DFT results

RuLiCs₂Br₆ (P3̄m1)
functional: r²SCAN+rVV10
elastic stiffness C11: 34.3 GPa
elastic stiffness C12: 13.6 GPa
elastic stiffness C13: 6.4 GPa
elastic stiffness C33: 37.3 GPa
elastic stiffness C44: 5.1 GPa
elastic stiffness C14: 1.3 GPa

C₁₂H₂₀CuN₁₂Na₂O₁₈ (P1̄)
functional: r²SCAN+rVV10
mean Bader effective charge QB of Na: 0.91 e
mean Bader effective charge QB of Cu: 1.19 e
mean Bader effective charge QB of C: 1.99 e
mean Bader effective charge QB of O: -1.26 e
mean Bader effective charge QB of N: -1.34 e
mean Bader effective charge QB of H: 0.59 e

Al₄Ni₃Co (P4/mmm)
functional: DFT-r2SCAN
magnetic moment: 0.00 μB per atom

Rh₂HfY₂ (P4/mbm)
functional: DFT-r2SCAN
partial DOS of Y 4d states at EF per eV and Y atom: 0.74
partial DOS of Hf 5d states at EF per eV and Hf atom: 1.08
partial DOS of Rh 4d states at EF per eV and Rh atom: 0.28

Ba5ScSe6 (C2/m)
functional: r²SCAN+rVV10
mean Ba Bader volume: 28.3 Å3
mean Sc Bader volume: 12.6 Å3
mean Se Bader volume: 39.4 Å3

C₁₃H₁₇ClN₄O₄ (P2₁)
functional: r²SCAN+rVV10
C–Cl nearest-neighbor distance: 1.81 Å

Ni₄ZrGe₂ (P4₂/mnm)
functional: DFT-r2SCAN
width of the hyperbolic region: 0.00 eV
avg. Im ε_inter for λ from 800 to 2500 nm: 48

CrMg₂LaN₄ (Pmn2₁)
functional: r²SCAN + spin-orbit coupling
Cr orbital moment for magnetization along the a axis: -0.005 μ_B
m_orb(Cr) for M ∥ c: -0.013 μ_B

Na2Po (Fm-3m)
functional: r²SCAN+rVV10
mean Bader effective charge QB of Na: 0.82 e
mean Bader effective charge QB of Po: -1.63 e

Ir₄NaS₈ (Cm)
functional: DFT-r2SCAN
N(EF) with SOC: 0.33 per eV per atom
cohesive energy Ec including the spin-orbit interaction: 4.49 eV atom⁻¹

ZrMg₃ (P4/nmm)
functional: DFT-r2SCAN
spectral reflectance R(λ) at 450 nm: 75 %
spectral reflectance R(λ) at 550 nm: 80 %
spectral reflectance R(λ) at 633 nm: 79 %
spectral reflectance R(λ) at 650 nm: 79 %

PdGeTe₃ (C2/m)
functional: r²SCAN+rVV10
hydrostatic pressure coefficient of the energy gap: -149 meV/GPa
calculated ∂Eg/∂(ln V): 3.11 eV
calculated logarithmic volume derivative of the minimum direct bandgap: 2.74 eV
bulk modulus: 20.9 GPa